First-principles data

- HgAg2IBr3 in Cm: r2SCAN+rVV10 Vzz(I) 49.1 ×10²¹ V/m², asymmetry parameter of the electric field gradient at I 0.41, I quadrupolar coupling constant CQ (absolute value) 816 MHz, highest I NQR frequency 237 MHz
- In3BF6 in Cmcm: HSE06 theoretical minimum direct band gap 3.04 eV, theoretical band-gap energy (incl. SOC) 2.55 eV
- In4Ca5Sb5 in P4nc: r2SCAN+rVV10 shortest In–Sb bond length 2.80 Å, shortest Ca–Sb bond length 3.07 Å
- Ag2CuLa in C2/c: r²SCAN spectral width of the hyperbolic regime 0.00 eV, mean ε2 over 800–2500 nm (interband only, no Drude term) 31
- HgCoC2O6 in R-3: HSE06 theoretical minimum direct band gap 3.34 eV, theoretical band-gap energy (incl. SOC) 3.17 eV
- Ni2CaAs2 in P-3m1: r²SCAN spectral width of the hyperbolic regime 0.00 eV, mean ε2 over 800–2500 nm (interband only, no Drude term) 22
- CaGaNbO5 in C2/c: r²SCAN ΔE(VB1–VB2) 0.11 eV
- C15H18O7 in P21: r2SCAN+rVV10 ΔE(VB1–VB2) 0.00 eV
- CaTl2P4O12 in I-4: HSE06 theoretical bandgap 5.5 eV
- Sn3CuCa2 in Pmm2: r²SCAN bare conduction-electron plasma energy Ep 3.12 eV, lowest bare plasma energy over all polarisations 2.82 eV, lowest-energy plasmon 12.56 eV, solar-weighted absorptance of an optically thick sample 52 %, T_vis of a 10 nm film 21 %, spectral width of the hyperbolic regime 0.05 eV
- ScSr2O3Cl in P4/nmm: GW (G0W0 from r2SCAN) theoretical minimum direct band gap 6.39 eV, quasiparticle weight at the valence band maximum 0.77, spectral weight of the quasiparticle peak at the CBM 0.85, theoretical band-gap energy (incl. SOC) 6.08 eV, theoretical minimum direct band gap with spin-orbit coupling 6.38 eV
- CuBa2AsP in Pmmn: r2SCAN+rVV10 worst-axis resistivity scaling figure of merit ρ0 × λ 160 ×10⁻¹⁶ Ω m²
- Zn3PI3 in Pm: r2SCAN+rVV10 average partial charge on zinc by Bader partitioning 0.72 e, average partial charge on phosphorus by Bader partitioning -0.86 e, average partial charge on iodine by Bader partitioning -0.44 e
- MoTiFeO6 in P4_2nm: r2SCAN+U shifted to the HSE06 gap theoretical energy difference ΔE (absorption onset minus band gap) 0.13 eV, E_onset (direct absorption, α = 10/μm) 1.61 eV, direct absorption coefficient at 589 nm 2.8 per μm, ideal solar conversion efficiency of a 0.5 micron thick PV cell without phonon-assisted absorption 28.8 %
- Zn17Yb2 in R-3m: r²SCAN N(EF) including spin-orbit coupling 0.63 per eV per atom
- Zr6CP2 in C2/m: r²SCAN Vzz(C) -0.86 ×10²¹ V/m², asymmetry parameter of the electric field gradient at C 0.39, Vzz(P) -2.05 ×10²¹ V/m², asymmetry parameter of the electric field gradient at P 0.73
- MgBiCsI6 in P312: r2SCAN+rVV10 ΔE(VB1–VB2) 0.03 eV
- RhLaGeN in P4/nmm: r²SCAN worst-axis resistivity scaling figure of merit ρ0 × λ 20.2 ×10⁻¹⁶ Ω m²
- Y12ScIn3 in P4/mmm: r²SCAN saturation magnetization 0.15 T, spin polarisation at the Fermi level 29 %
- CuO5Se in P2_12_12_1: r²SCAN incompressibility 16 GPa
- (NH4)2CrF5·6H2O in P-3c1: r2SCAN+U+rVV10 per-atom electron population of the occupied O(2p) states 5.0, O 2p-band center vs. VBM (occupied states) -4.12 eV, per-atom electron population of the occupied F(2p) states 5.7, F 2p-band center vs. VBM (occupied states) -2.29 eV
- HfCrGe in P-62m: r²SCAN (remark: metallic, and in good metals electrons carry most of the heat) ratio of bulk modulus to shear modulus 1.44, longitudinal sound velocity 5.05 km/s, transverse acoustic velocity 3.03 km/s, Debye velocity 3.35 km/s, Debye temperature (ΘD) 393 K, κL,min 0.96 W/m-K
- Pb2NiZr6 in P-62m: r²SCAN bare conduction-electron plasma energy Ep 3.51 eV, lowest bare plasma energy over all polarisations 2.05 eV, lowest-energy plasmon 15.87 eV, solar-weighted absorptance of an optically thick sample 46 %, T_vis of a 10 nm film 29 %, spectral width of the hyperbolic regime 0.00 eV
- Ag5Pt2Ba12 in C2/m: r²SCAN average partial charge on barium by Bader partitioning 0.99 e, average partial charge on platinum by Bader partitioning -1.85 e, average partial charge on silver by Bader partitioning -1.64 e
- TlSbB2O6 in Cc: r²SCAN r2SCAN band gap without spin-orbit coupling 3.81 eV
- PuSmSbI2 in P3m1: HSE06 (remark: 4f levels left out) theoretical bandgap 0.0 eV
- C15H11BrO2S in P-1: r2SCAN+rVV10 shear modulus of elasticity 4.2 GPa, modulus of elasticity 11.4 GPa, ν 0.35, density ρ 1.77 g/cm^3, bulk modulus B 11.5 GPa, AU 8.4
- SnMgBaAs2 in Cmc2_1: r2SCAN+rVV10 E_above_hull 59 meV atom⁻¹, E_coh 3.57 eV per atom, density ρ 4.78 g/cm^3, formation energy E_f calculated with spin–orbit coupling (SOC) -0.848 eV per atom
- CuCa2O2Cl in R-3m: r²SCAN me* 1.30 mₑ
- YHfRh2 in P4/mmm: r²SCAN ΔEf -0.8 eV per atom
- SrGa2Te4 in I422: r2SCAN+rVV10 ΔEf -0.9 eV per atom
- NaTlPu2Cl8 in P2/m: r2SCAN+rVV10 magnetization M 0.0 μB/atom